Calculated properties

We ran binary-encounter-Bethe (BEB) theory on G0W0 levels//ωB97X-D3(BJ) on gaseous SiCl3(NHMe) (name: trichloro(methylamino)silane) (remark: not checked against measurements) and found that its 12 eV total electron ionisation (EI) cross-section is 0.240 Å², its 15 eV total electron ionisation (EI) cross-section is 2.12 Å², its 20 eV total electron ionisation (EI) cross-section is 6.40 Å², its 30 eV total electron ionisation (EI) cross-section is 12.4 Å², its 50 eV total electron ionisation (EI) cross-section is 17.2 Å² and its 70 eV total electron ionisation (EI) cross-section is 18.1 Å².
We ran binary-encounter-Bethe (BEB) theory on G0W0 levels//ωB97X-D3(BJ) on gaseous LaCl2(OEt) (name: dichloro(ethoxo)lanthanum) (remark: not checked against measurements) and found that its 12 eV total electron ionisation (EI) cross-section is 0.817 Å², its 15 eV total electron ionisation (EI) cross-section is 3.68 Å², its 20 eV total electron ionisation (EI) cross-section is 8.32 Å², its 30 eV total electron ionisation (EI) cross-section is 14.5 Å², its 50 eV total electron ionisation (EI) cross-section is 19.5 Å² and its 70 eV total electron ionisation (EI) cross-section is 20.4 Å².
When gaseous SiMe(OMe)3 (name: trimethoxy(methyl)silane) is calculated with binary-encounter-Bethe (BEB) theory on G0W0 levels//ωB97X-D3(BJ) (remark: not checked against measurements), the 12 eV total electron ionisation (EI) cross-section is 0.320 Å², the 15 eV total electron ionisation (EI) cross-section is 1.86 Å², the 20 eV total electron ionisation (EI) cross-section is 6.07 Å², the 30 eV total electron ionisation (EI) cross-section is 12.7 Å², the 50 eV total electron ionisation (EI) cross-section is 18.5 Å² and the 70 eV total electron ionisation (EI) cross-section is 20.0 Å².
We ran binary-encounter-Bethe (BEB) theory on G0W0 levels//ωB97X-D3(BJ) on gaseous B2Br4 (name: diboron tetrabromide) (remark: not checked against measurements) and found that its 12 eV total electron ionisation (EI) cross-section is 0.795 Å², its 15 eV total electron ionisation (EI) cross-section is 3.99 Å², its 20 eV total electron ionisation (EI) cross-section is 9.25 Å², its 30 eV total electron ionisation (EI) cross-section is 15.6 Å², its 50 eV total electron ionisation (EI) cross-section is 19.9 Å² and its 70 eV total electron ionisation (EI) cross-section is 20.2 Å².